We ran PBEsol ΔSCF on r2SCAN+rVV10 geometries on a C atom (in C2H6HfO2; bonded to 3 H and O; C-O 1.40 Å) of the adsorbed product of the step O-H* + O-Hf(OMe)3* → (O)2Hf(OMe)2* + MeOH (earlier: Hf(OMe)4 monomer binds at O-H and loses OMe as MeOH) on hydroxylated monoclinic HfO2(-111), with 2.3 terminal OH and 2.3 bridging OH per nm² (coverage 0.76 per nm²) (remark: not checked against measurements; the product may have lower forms) and found that its binding-energy shift of the C 1s photoemission line relative to C attached to 3 H and one O in gaseous tetramethoxyhafnium is -0.19 eV.

We ran HSE06 ΔSCF on r2SCAN+rVV10 geometries on a C atom (bonded to 3 H and C; one of 6 alike) of intact adsorbed Al(OiPr)3 on (101) surface of α-cristobalite SiO2 with a single-silanol density of 4.9 nm⁻² (coverage 0.61 per nm²) (remark: not checked against measurements) and found that its core-level C 1s binding-energy shift (relative to C bonded to 3 H and C in gaseous Al(OiPr)3) is -0.50 eV.